First-principles data

Within rev-vdW-DF2//r2SCAN+rVV10, the reaction C2H4(g) → C2H4* (addition to dangling bonds; one C atom bonds to each site) at two neighbouring atoms of a step's edge (bare C and bare C) on otherwise H-covered 4H-SiC(0001) with bilayer steps (2.62 nm² cell) (remark: r2SCAN+rVV10 missed its lab check on barriers; a spin crossing wasn't calculated; a structure isn't fully relaxed; its electronic state is in doubt) is found to have an activation energy from the adsorbed state of 0.29 eV, a ΔE‡ measured from the infinitely separated reactants of 0.05 eV, an activation energy for the back reaction of 3.30 eV and an energetic span of the reaction path (largest rise from any state to a later one) of 0.29 eV.
The reaction H* + H* → H2(g) (recombinative desorption) with one atom from each of two neighbouring top atoms that aren't dimerised (GeH-H and GeH-H) on H-covered Ge(001)-2×1, strained by −3.0% in its plane (2.41 nm² surface cell) was studied in r2SCAN+rVV10 (remark: this method missed its lab check on barriers; a lower path may exist), where its E_act equals 2.13 eV and its activation energy of the reverse reaction starting from the adsorbed products equals 2.19 eV.
Within r2SCAN+rVV10, the reaction SnCl4 → SnCl3* + Cl* (opening one of the surface's Si-Si bonds) on Cl-passivated Si(100)-2×1 with each dimer atom bonded to one Cl (1.18 nm² supercell) (remark: this method missed its lab check on barriers; a lower path may exist; its electronic state is in doubt) is found to have an activation barrier from the adsorbed state of 2.33 eV and a transition-state level, with the zero of energy at the separated reactants of 2.00 eV.
The reaction OH* + BuSH → SBu* + H2O (BuSH = butanethiol) on non-crystalline InGaZnO4 with 6.9 surface OH groups per square nanometer (1.16 nm² supercell) was studied in ωB97M-V//r2SCAN+rVV10 (remark: r2SCAN+rVV10 missed its lab check on barriers; one patch of a glass that a learned potential made; the slab has a lower form), where its activation barrier from the adsorbed state equals 0.41 eV and its transition-state level, with the zero of energy at the separated reactants equals -0.53 eV.